DFT results

- wurtzite AlN (space group P6_3mc), H–Ge complex (H_{i}–Ge_{Al}), charge state 0, Cs symmetry: r²SCAN bond length r(H–Ge) in the defect centre 1.707 angstrom, total spin magnetic moment 0 Bohr magnetons